| Formula | System | Theory | Remark | Initial-state average ICOHP of the back bonds to P left unbroken, for surface In that gains 1 added I neighbours [eV] | Mean ICOHP per intact In–P back bond in the modified surface, surface In carrying 1 added I [eV] |
|---|---|---|---|---|---|
| I-covered InP(110) at a coverage of 8.2 I atoms/nm², starting from the clean surface | lateral cell area of 1.47 nm² | r²SCAN+rVV10 | a rebuilt layer, which a real surface needn't reach; from a provisional projection | -4.62 | -4.33 |